Calculations on the point defect Co_Rh (5-fold site) in orthorhombic Rh3MnLa2Sb4 (C222) (sublattice concentration 1/9) with r²SCAN yield an electronic density of states near the Fermi level (within about 0.4 eV) of 0.459 states/eV per atom, an electron spin polarization in an energy window around EF of -1.98 %, a total magnetization of the cell of 11.79 μB and a largest single-site spin moment (m_max) of 4.075 μB.

With LDA, we obtain for V substituting for Hf in Hf2S (P63/mmc) (1 in 16) (remark: doubtful: the run may have ended in a false, metastable or unconverged electronic or spin state) an electronic density of states near the Fermi level (within about 0.4 eV) of 0.607 states/eV per atom, a total magnetization of the cell of 0.007 μB and a largest single-site spin moment (m_max) of 0.001 μB.

With HSE06, we obtain for tetragonal Bi2SmO4Cl (P4/mmm) an electronic density of states near the Fermi level (within about 0.4 eV) of 0.269 states/eV per atom, an electron spin polarization in an energy window around EF of 100 % and a largest single-site spin moment (m_max) of 4.978 μB.

Calculations on Ta2TiSi3C6 (P3m1) with LDA yield an electronic density of states near the Fermi level (within about 0.4 eV) of 0.315 states/eV per atom.

With HSE06, we obtain for the point defect Hf_Zr (8-fold site) in hexagonal Zr5Si3N (P63/mcm) (sublattice concentration 1/20) an electronic density of states near the Fermi level (within about 0.4 eV) of 0.325 states/eV per atom.

With GGA-PBEsol, we obtain for the point defect v_N× (site 3 of 3) in trigonal VNb4C2N3 (P3m1) (supercell size: 40 atoms) an electronic density of states near the Fermi level (within about 0.4 eV) of 0.471 states/eV per atom.

Calculations on the point defect V_Hf× in a sheet of TiHf2Te6 (supercell size: 27 atoms) with HSEsol (remark: doubtful) yield an electronic density of states near the Fermi level (within about 0.4 eV) of 0.317 states/eV per atom.

Calculations on the point defect Ta_Sc (12-fold site) in hexagonal MoSc6As2 (P-62m) (sublattice concentration 1/18) with HSE06 yield an electronic density of states near the Fermi level (within about 0.4 eV) of 0.446 states/eV per atom.

With TPSS, we obtain for the point defect Mo_Si (12-fold site) in C49 TiSi2 (Cmcm) (Mo doping level: 25%) an electronic density of states near the Fermi level (within about 0.4 eV) of 0.508 states/eV per atom.

Calculations on a neutral Ca vacancy in Ca2Rh3As (R-3m) (24-atom cell) with r²SCAN yield an electronic density of states near the Fermi level (within about 0.4 eV) of 0.563 states/eV per atom.

Calculations on tetragonal Ni12VSb3 (P4/mmm) with N12 yield an electronic density of states near the Fermi level (within about 0.4 eV) of 0.849 states/eV per atom.

With r²SCAN, we obtain for a neutral H interstitial in Nb14WZn (P4/mmm) (32-atom cell) an electronic density of states near the Fermi level (within about 0.4 eV) of 0.971 states/eV per atom.